Computed values

compound; symmetry; case; functional; remark; result
trigonal HfTiNb2C2N2; P3m1; uniaxial strain ∥ [11-20]: +1%; DFT-LDA; -; "density of states N(E) averaged over approximately EF ± 0.2 eV 0.227 states/eV per atom; energy relative to the unstrained structure 1.529 meV per atom; stress along the uniaxial loading direction (positive for tension) 4.880 GPa"
monoclinic Sn2Te3S; Cm; -; LAK; -; density of states N(E) averaged over approximately EF ± 0.4 eV 0.266 states/eV per atom
Ta5MoN6; P-6m2; +2.4% biaxial strain in the (0001) plane; r2SCAN meta-GGA; -; calculated energy band gap 0.0 eV
Nb3VO8; C222; -; BLYP; -; "density of states N(E) averaged over approximately EF ± 0.4 eV 0.302 states/eV per atom; electron spin polarization in an energy window around EF -15.95 %; highest spin magnetic moment among all atomic sites 0.728 Bohr magnetons"
HfVAlC; P-6m2; P3m1 order with 0% unlike pairs; r2SCAN meta-GGA; -; calculated energy band gap 0.0 eV
trigonal Ta2VC3; P-3m1; -; WC; -; density of states N(E) averaged over approximately EF ± 0.2 eV 0.403 states/eV per atom
monoclinic lithium metaborate; -; uniaxial strain ∥ [001]: -2.25%; revTPSS; -; "energy relative to the unstrained structure 2.209 meV per atom; stress along the uniaxial loading direction (positive for tension) -0.337 GPa"
monoclinic ScGaO3; Cm; (010) in-plane biaxial strain of -0.8%; CHGNet 0.3.0 (machine-learned potential); -; "energy relative to the unstrained structure 1.060 meV per atom; average in-plane stress (σxx + σyy)/2 (tensile > 0) -1.844 GPa"
rhombohedral Ge5Si9; R3m; -; DFT (PBEsol); doubtful; εs 15
zinc-blende AlP; F-43m; -4.5% uniaxial strain along [110]; DFT (PBEsol); -; "energy relative to the unstrained structure 17.14 meV per atom; stress along the uniaxial loading direction (positive for tension) -6.053 GPa"
Ge2SbGaTe5; P3m1; +0.8% biaxial strain in the (0001) plane; DFT (PBE); -; density of states N(E) averaged over approximately EF ± 0.2 eV 0.256 states/eV per atom
tetragonal Zn2SSe; P-4m2; -; Stillinger-Weber (force field); -; total energy with respect to the P3m1 structure 0.32 meV per atom
trigonal diniobium carbide (Nb2C); P-3m1; -; DFT (PBE); -; density of states N(E) averaged over approximately EF ± 0.2 eV 0.461 states/eV per atom
Ru2CuAl5; Pmm2; -; DFT (PBEsol); -; density of states N(E) averaged over approximately EF ± 0.2 eV 0.285 states/eV per atom
rhombohedral GeGa2Te4; R-3m; under 3 GPa pressure; r²SCAN+D3(BJ); -; volume strain εV -7.812 %
tetragonal Hf3ZrO8; P-42m; -; HSE06 hybrid DFT; -; calculated direct gap Eg,dir 6.217 eV
Cd2SeTe; R-3m; +1.5% shear strain between [1-100] and [0001]; r2SCAN meta-GGA; -; "average distance from each atom to its closest neighbor 2.894 Å; shortest Se nearest-neighbour distance 2.861 Å; first-shell Se bond distance (max.) 2.892 Å"
tetragonal Cd7S5Se2; I-4m2; -; r2SCAN meta-GGA; doubtful: it includes the strain energy of another functional's geometry; formation energy -0.8 eV atom⁻¹
trigonal Al2B4N5P; P3m1; -; rVV10; doubtful: it includes the strain energy of another functional's geometry; formation energy -0.4 eV atom⁻¹
orthorhombic strontium zirconate (SrZrO3); Pnma; uniaxial strain ∥ [010]: -0.75%; DFT (PBEsol); -; electron effective mass 0.67 m0
InAlGa2As2P2; Pm; -; HSE06 hybrid DFT; -; calculated direct gap Eg,dir 1.755 eV
PtCu3Sn4; P2/m; -; DFT-LDA; -; formation energy -0.1 eV atom⁻¹
rhombohedral SrB2SnO6; R-3; in the unit cell of CaB2SnO6; DFT (PBE); -; "lowest zone-center optical phonon frequency (negative if imaginary) 118.5 cm^-1; average electronic part of the relative permittivity 3.220; long-wavelength refractive index n∞ averaged over polarisation directions 1.794; birefringence Δn (ne − no) -0.137"
trigonal Ag2CuSn; P3m1; under 20 GPa pressure; DFT (PBEsol); -; V/N 15 Å3/atom